First-principles data

ordered AgGaSe$_{1.75}$S$_{0.25}$ [P1, triclinic] by r2SCANh (remark: doubtful: it includes the strain energy of another functional's geometry) => mixing enthalpy with respect to Pna21 AgGaS$_2$ and Pna21 AgGaSe$_2$ 1.436 meV atom⁻¹